{"formula": "Fe3B7O13I", "sg": "R3c", "xc": "r2SCAN+U", "magnetization M [Bohr magnetons per atom]": 0.0}
{"formula": "LuBrF2", "sg": "Cmcm", "xc": "HSE06+D3", "magnetization M [Bohr magnetons per atom]": 0.0}